First-principles data

SnCl4 adsorbed on hydroxylated monoclinic ZrO2(-111), with 4.5 bridging OH per nm², coverage 0.75 per nm², intact
functional: r²SCAN+rVV10
remark: a bond of the surface opens
minimum Cl-Zr distance between adsorbate Cl and surface Zr: 2.79 Å
minimum Sn-O distance between adsorbate Sn and surface O: 2.10 Å
shortest H···Cl hydrogen-bond distance (surface O-H donor): 2.08 Å
largest Sn-Cl bond length change, adsorbed minus free molecule: 0.250 Å